Compound	Symmetry	Theory	Remark	Volume [A^3/atom]
HgAgS	C2/m	PBEsol	doubtful: it relaxed to a cell whose proportions differ from the given one's by over 8%	23
Co2Pt3	Fmmm	EAM (force field)	-	13
ScLu$_3$H$_4$O$_4$Se$_4$	Cm	PBEsol	-	15
CoSnO3	R-3	r²SCAN	-	11